Calculated properties

## AsRuSe (#4)
mTASK results
calculated direct band gap: 1.458 eV

## Ca2H6Ru(111) slab (#225), 12.3 Å thick layer
HSE06 results
calculated direct band gap: 3.908 eV

## K2O5Ti2(010) slab (#12), 5.7 Å thick layer
HSE06 results
calculated direct band gap: 5.167 eV

## MgSnSr(001) slab (#62), 4.4 Å thick layer
HSE06 results
calculated direct band gap: 1.013 eV